## clean (10-10) surface of GaN, Pt atom (bonded to 4 C, and to N of the surface) of intact adsorbed Pt(MeCp)Me3, surface concentration Γ = 1.01 nm⁻²
r2SCAN+rVV10 results
remark: partly dissociated, with a bond stretched by over 18%; at best metastable, as a reacted form is lower
shortest Pt–C bond: 2.04 angstrom
largest bonded Pt–C distance: 2.38 angstrom
Pt–N bond length to the surface: 2.39 angstrom
vertical position with respect to the top non-H surface atom prior to adsorption: 2.0 angstrom

## clean Ge(100)-p(2×2) surface with asymmetric dimers, Pt atom (in C8H13Pt; bonded to 7 C, and to Ge of the surface) of reacted Pt(MeCp)Me3 (split into C8H13Pt (on Ge) and CH3 (on Ge)), surface concentration Γ = 0.78 nm⁻²
r2SCAN+rVV10 results
remark: other products may be lower
shortest Pt–C bond: 2.07 angstrom
largest bonded Pt–C distance: 2.40 angstrom
Pt–Ge bond length to the surface: 2.39 angstrom
vertical position with respect to the top non-H surface atom prior to adsorption: 1.9 angstrom